DFT results

rev-vdW-DF2 gives zinc acetylacetonate, Zn(acac)2, on clean Cu(111) (adsorbed without dissociation, 0.67/nm²) a shortest bond from adsorbate Zn to surface Cu of 2.58 Å.